{"formula": "Zr3C", "sg": "R-3m", "case": "dilute Ca solute", "xc": "r²SCAN", "solution energy of Ca referenced to its chemical potential at saturation [eV]": 0.78, "misfit volume of Ca [Å^3]": 9.4}